Computed values

When Sc5Sb4S [No. 139] is calculated with PET-OMat-S (machine-learned potential), the wavenumber of the lowest-lying optical phonon at the Brillouin zone centre (negative if imaginary) is 40.42 cm-1.

When Ca6Y2O [Fm-3m] is calculated with GGA-PBEsol, the wavenumber of the lowest-lying optical phonon at the Brillouin zone centre (negative if imaginary) is 49.12 cm-1.

We ran MACE-MPA-0 (machine-learned potential) on NbCo3Ni2 [No. 123] and found that its wavenumber of the lowest-lying optical phonon at the Brillouin zone centre (negative if imaginary) is 100.7 cm-1.

When LiSeAsO [No. 8] is calculated with GGA-PBEsol, the wavenumber of the lowest-lying optical phonon at the Brillouin zone centre (negative if imaginary) is -176.6 cm-1.

We ran vdW-DF2 on V2CoGa [No. 71] and found that its wavenumber of the lowest-lying optical phonon at the Brillouin zone centre (negative if imaginary) is 144.6 cm-1.

We ran GGA-PBEsol on In2BiAs [No. 115] and found that its wavenumber of the lowest-lying optical phonon at the Brillouin zone centre (negative if imaginary) is 31.25 cm-1.

We ran HSE06+D3(BJ) on C12H12CrO6 [R3] and found that its wavenumber of the lowest-lying optical phonon at the Brillouin zone centre (negative if imaginary) is 61.97 cm-1.

We ran MACE-MPA-0+D3(BJ) (machine-learned potential) on Li2Sc2SiS6 [No. 9] (remark: doubtful: it relaxed to a cell whose proportions differ from the given one's by over 8%) and found that its wavenumber of the lowest-lying optical phonon at the Brillouin zone centre (negative if imaginary) is 61.07 cm-1.

When UGeO4 [No. 141] is calculated with GGA-PBEsol, the wavenumber of the lowest-lying optical phonon at the Brillouin zone centre (negative if imaginary) is 88.21 cm-1.

When Rb2Ag2HfS4 [C222] is calculated with MACE-MPA-0 (machine-learned potential), the wavenumber of the lowest-lying optical phonon at the Brillouin zone centre (negative if imaginary) is 24.78 cm-1.

We ran SevenNet-l3i5 (machine-learned potential) on WSi3C4 [R3m] and found that its wavenumber of the lowest-lying optical phonon at the Brillouin zone centre (negative if imaginary) is 83.08 cm-1.

We ran GGA-PBEsol on Li2MnCl4 [No. 121] and found that its wavenumber of the lowest-lying optical phonon at the Brillouin zone centre (negative if imaginary) is 74.81 cm-1.

When TiIr7 [No. 225] is calculated with PET-OMat-S (machine-learned potential), the wavenumber of the lowest-lying optical phonon at the Brillouin zone centre (negative if imaginary) is 96.57 cm-1.

When ZrRuCoGe [No. 216] is calculated with PET-OMat-S (machine-learned potential), the wavenumber of the lowest-lying optical phonon at the Brillouin zone centre (negative if imaginary) is 169.6 cm-1.

We ran GGA-PBEsol on GaAl2Bi3 [No. 156] and found that its wavenumber of the lowest-lying optical phonon at the Brillouin zone centre (negative if imaginary) is 21.44 cm-1.

We ran SevenNet-l3i5 (machine-learned potential) on YFe2NiGa4 [No. 166] and found that its wavenumber of the lowest-lying optical phonon at the Brillouin zone centre (negative if imaginary) is 81.70 cm-1.

We ran DFT-LDA on SnB2O3F2 [No. 157] and found that its wavenumber of the lowest-lying optical phonon at the Brillouin zone centre (negative if imaginary) is 124.3 cm-1.

When Ba2NbIrO6 [No. 225] is calculated with DFT-LDA, the wavenumber of the lowest-lying optical phonon at the Brillouin zone centre (negative if imaginary) is 122.8 cm-1.

We ran Stillinger-Weber (force field) on CdHgZnS3 [P3m1] and found that its wavenumber of the lowest-lying optical phonon at the Brillouin zone centre (negative if imaginary) is 62.80 cm-1.

When Ag7Cu [Fm-3m] is calculated with MACE-MPA-0 (machine-learned potential), the wavenumber of the lowest-lying optical phonon at the Brillouin zone centre (negative if imaginary) is 49.43 cm-1.

We ran PET-MAD-S 1.6 (machine-learned potential) on TlVF8 [Amm2] and found that its wavenumber of the lowest-lying optical phonon at the Brillouin zone centre (negative if imaginary) is 37.90 cm-1.

We ran PET-OMat-S (machine-learned potential) on CrCoFe6 [No. 139] and found that its wavenumber of the lowest-lying optical phonon at the Brillouin zone centre (negative if imaginary) is 173.5 cm-1.

When Pd7Cu [No. 69] is calculated with PET-OMat-S (machine-learned potential), the wavenumber of the lowest-lying optical phonon at the Brillouin zone centre (negative if imaginary) is 82.87 cm-1.

We ran SevenNet-0 (machine-learned potential) on SrZn2O3 [No. 71] and found that its wavenumber of the lowest-lying optical phonon at the Brillouin zone centre (negative if imaginary) is 92.66 cm-1.